First-principles data

HSE06 predicts that a Ta dopant on an Y site in YAlO₃ (Pnma) (1 in 8) has a theoretical widest gap in the density of states around EF of 4.279 eV, a theoretical highest occupied to lowest unoccupied eigenvalue gap of 2.308 eV and a net spin magnetization integrated over the cell of 2 Bohr magnetons.
PBEsol predicts that a neutral missing Sc atom (site 2 of 3) in YSc₆N₇ (Immm) (28-atom cell) has a theoretical widest gap in the density of states around EF of 0.541 eV and a theoretical highest occupied to lowest unoccupied eigenvalue gap of 0.000 eV.
Measurements on undoped YVO4 (I41/amd) find a band gap of 3.8 eV. r²SCAN gives Ce substituting for Y in scheelite-type YVO4 (I41/a) (12.5% Ce) a theoretical widest gap in the density of states around EF of 3.104 eV and a theoretical highest occupied to lowest unoccupied eigenvalue gap of 0.082 eV.
r²SCAN gives a P dopant on a Se site (next to 3 Mg and 3 Pb) in MgPbSe₂ (C2/m) (1 in 16) a theoretical widest gap in the density of states around EF of 0.983 eV and a theoretical highest occupied to lowest unoccupied eigenvalue gap of 0.000 eV.
HISS predicts that a Cu dopant on a Cd site (site 5 of 7) in Cd₇Se₆Te (R3m) (1 in 21) (remark: doubtful: the run may have ended in a false, metastable or unconverged electronic or spin state) has a theoretical widest gap in the density of states around EF of 1.200 eV, a theoretical highest occupied to lowest unoccupied eigenvalue gap of 0.000 eV, a net spin magnetization integrated over the cell of 0.000 Bohr magnetons and a max. atomic spin moment ms of 0.100 Bohr magnetons.
HSE06 gives a neutral Mg interstitial in MgTlO₆I (P312) (27-atom cell) a theoretical widest gap in the density of states around EF of 1.440 eV and a theoretical highest occupied to lowest unoccupied eigenvalue gap of 0.000 eV.
HSEsol gives Pb substituting for Ra in RaPo (Fm-3m) (1 in 16) a theoretical widest gap in the density of states around EF of 2.253 eV and a theoretical highest occupied to lowest unoccupied eigenvalue gap of 2.253 eV.
Experimentally, Na2Ti6O13 (C2/m) has a band gap of 3.5 eV (powder). AM05 gives Na₂Ti₆O₁₃ (C2/m) a theoretical widest gap in the density of states around EF of 2.983 eV and a theoretical highest occupied to lowest unoccupied eigenvalue gap of 2.983 eV.
HSE06 gives a neutral missing O atom (3-fold site) in CaSn₂O₅ (Cmcm) (48-atom cell) a theoretical widest gap in the density of states around EF of 2.060 eV and a theoretical highest occupied to lowest unoccupied eigenvalue gap of 2.060 eV.
In experiments on undoped LaTa3O9 (perovskite), the band gap is 3.87 eV. HSE06 predicts that neutral antisite Ta on the La sublattice in LaTa₃O₉ (Pnma) (52-atom cell) has a theoretical widest gap in the density of states around EF of 2.472 eV and a theoretical highest occupied to lowest unoccupied eigenvalue gap of 0.000 eV.
SG4 predicts that ordered In₀.₁₂₅Ga₀.₇₅Al₀.₁₂₅N (P-4m2) has a theoretical widest gap in the density of states around EF of 1.495 eV and a theoretical highest occupied to lowest unoccupied eigenvalue gap of 1.495 eV.
SCAN predicts that a neutral O interstitial in Ga3AlP2As2 (Amm2) (32-atom cell) has a theoretical widest gap in the density of states around EF of 1.515 eV and a theoretical highest occupied to lowest unoccupied eigenvalue gap of 1.515 eV.